DFT results

Compound	System	Theory	Remark	Principal ¹⁰³Rh hyperfine value (smallest in size) [MHz]	Principal ¹⁰³Rh hyperfine value (middle in size) [MHz]	Principal ¹⁰³Rh hyperfine value (largest in size) [MHz]	Core-polarization part of the isotropic ¹⁰³Rh hyperfine coupling [MHz]
wurtzite ZnO	Rh_Zn center, charge 0, spin 3/2, about C3v symmetry, nucleus: Rh with 4 O at 2.11 to 2.14 Å, part of the defect and with the most spin	DFT-HSE06	transition-metal guests' couplings missed their lab check; the orbital term is left out, and may be large	57.4	57.4	60.1	14.4